Calculated properties

r2SCAN predicts that Ag substituting for Si (next to 3 Co and 6 Ti) in TiCoSi (space group P-62m) (1 in 9) (remark: doubtful: the average over energy may be far from the value at the Fermi level itself, and can even change the other way) has a D(E) averaged from about 0.4 eV below to about 0.4 eV above EF of 0.674 states/eV per atom.
r2SCAN+D3(BJ) predicts that CaRu2O6 (space group P-31m) has a formation energy from the elements of -1.57 eV/atom.
HISS predicts that Ca3Mg3Pd5AuGa6 (space group P31m) (middle pair) (remark: doubtful: it includes the strain energy of another functional's geometry) has a pair interaction energy (negative = attractive) of 0.063 eV.
HSE06 predicts that a (100) surface slab of PtZn3 (~8 Å thick, outermost Pt replaced by Ni) (remark: doubtful) has a D(E) averaged from about 0.2 eV below to about 0.2 eV above EF of 0.251 states/eV per atom.